First-principles data

Experiment gives LiYF4 (I41/a) a band gap of 10.3 eV (scheelite, single crystal). DD-r2SCANH with spin-orbit coupling gives LiYF4 in I41/a a calculated band gap of 13.65 eV.
Measurements on ZnSiP2 (I-42d) find a band gap of 2.15 eV (chalcopyrite, single crystal, 77 K, pseudodirect, lowest of three valence bands, polarized optical absorption). evGW0 gives chalcopyrite zinc silicon phosphide in I-42d, tetragonal a calculated band gap of 2.27 eV.
HSE06 hybrid DFT predicts that CsGa4O(OH)3F8 in P1 has a calculated band gap of 5.51 eV.
r2SCANh gives PdGe11O24 in C2/c a calculated band gap of 3.33 eV.
HSE06 hybrid DFT predicts that KLaTeSe in R3m, rhombohedral has a calculated band gap of 2.37 eV.
r2SCAN meta-GGA gives MgCuAs in P4/nmm a calculated band gap of 0.12 eV.
r2SCAN meta-GGA predicts that Ca3MgTe4 in Pm-3m, cubic has a calculated band gap of 0.89 eV.
HSE06 hybrid DFT predicts that Li3OF in Pm-3m, cubic has a calculated band gap of 5.76 eV.
r2SCAN meta-GGA gives MnGe2 in I4/mcm, tetragonal a calculated band gap of 0.00 eV.
HSE06 hybrid DFT predicts that CsGaSe2-mC64 in C2/c has a calculated band gap of 2.86 eV.
r2SCAN meta-GGA predicts that Ba8O(O2)7 in I4mm, tetragonal has a calculated band gap of 2.76 eV.
HSE06 hybrid DFT predicts that MnRh2Ga2Al2 in R-3m, rhombohedral has a calculated band gap of 0.00 eV.
HSE06 hybrid DFT gives CaMg3Ni2H8 in P21 a calculated band gap of 2.26 eV.
r2SCAN meta-GGA gives Sc7O8 in Fm-3m, cubic a calculated band gap of 0.00 eV.
r2SCAN+rVV10 gives Cs2SiTe3 in C2/m, monoclinic a calculated band gap of 1.34 eV.
r2SCAN+U predicts that Co2Mn3O9 in P-1 has a calculated band gap of 0.98 eV.